Computed values

crystal & system & method & remark & result \\
\hline
M-phase (P21/c) HfO₂ (011) film with 10 layers of metal ions and vacuum on both sides & bare & r2SCAN+rVV10 & not checked against measurements & mean bond length in cation plane 1 from each surface, averaged over both sides 2.062 Å; mean bond length in cation plane 2 from each surface, averaged over both sides 2.119 Å; mean bond length in cation plane 3 from each surface, averaged over both sides 2.123 Å; mean bond length in cation plane 4 from each surface, averaged over both sides 2.127 Å; mean bond length in cation plane 5 from each surface, averaged over both sides 2.125 Å \\
slab model of the tetragonal Hf₀.₅Zr₀.₅O₂ (100) surface (P42/nmc, free-standing, 8 cation layers) & indexed on a 3.6 × 3.6 × 5.2 Å cell, Hf and Zr in alternate planes, 2×1 cell, bare & r2SCAN+rVV10 & not checked against measurements; it may have no barrier to the lower form; only metastable & average bond length d_avg in cation layer 1 counted from the side where the vacuum level is higher 2.048 Å; average bond length d_avg in cation layer 2 counted from the side where the vacuum level is higher 2.140 Å; average bond length d_avg in cation layer 3 counted from the side where the vacuum level is higher 2.146 Å; average bond length d_avg in cation layer 4 counted from the side where the vacuum level is higher 2.143 Å; average bond length d_avg in cation layer 5 counted from the side where the vacuum level is higher 2.142 Å; average bond length d_avg in cation layer 6 counted from the side where the vacuum level is higher 2.167 Å \\
slab model of the tetragonal ZrO₂ (100) surface (P42/nmc, free-standing, 8 cation layers) & indexed on a 3.6 × 3.6 × 5.2 Å cell, with 2 × (O replaced by 2 F) on each face per 37 Å² cell & r2SCAN+rVV10 & not checked against measurements & mean bond length in cation plane 1 from each surface, averaged over both sides 2.058 Å; mean bond length in cation plane 2 from each surface, averaged over both sides 2.155 Å; mean bond length in cation plane 3 from each surface, averaged over both sides 2.166 Å; mean bond length in cation plane 4 from each surface, averaged over both sides 2.158 Å \\